{"formula": "HfTa₂Se₆", "sg": "C2/m, monoclinic", "xc": "r²SCAN+rVV10", "λ_dip (reflectance) [nm]": 420, "reflectivity at the bottom of the spectral dip [%]": 19}
{"formula": "KFeAlF₆", "sg": "C2/c, monoclinic", "xc": "r²SCAN+U", "μ_0M_s [T]": 0.35}
{"formula": "La2IrO5", "sg": "I4/m", "xc": "r²SCAN", "volume [Å3/atom]": 15.0}
{"formula": "Mg₅TiAu₆", "sg": "Immm, orthorhombic", "xc": "r²SCAN", "plasma frequency ω_p [eV]": 4.84, "root-mean-square Fermi velocity [×10⁵ m/s]": 6.16, "λ × ρ_0 [×10⁻¹⁶ Ω m²]": 14.1, "ħω_p,min [eV]": 3.84, "plasma frequency along the direction where it is highest [eV]": 5.74, "figure of merit ρλ along the optimal transport axis [×10⁻¹⁶ Ω m²]": 10.2}